crystal	functional	remark	thermochemical threshold energy at 0 K [eV]
dissociative electron ionisation of an isolated Co(CO)2 molecule into Co(CO)⁺, neutral CO and 2 outgoing electrons	ωB97M-V//ωB97X-D3(BJ)	not checked against measurements; unsure, as CCSD(T) disagrees	8.21
formation of the SbO(OH)⁺/O⁻ ion pair in electron collisions with free SbO2(OH) molecules	ωB97M-V//ωB97X-D3(BJ)	not checked against measurements; unsure, as CCSD(T) disagrees	10.29
the gas-phase dissociative ionization e⁻ + AuMe → Au + CH3⁺ + 2 e⁻	ωB97M-V//ωB97X-D3(BJ)	not checked against measurements	12.24
gas-phase dissociative electron attachment e⁻ + SnHEt → SnH + C2H5⁻	CCSD(T)//ωB97X-D3(BJ)	not checked against measurements	2.36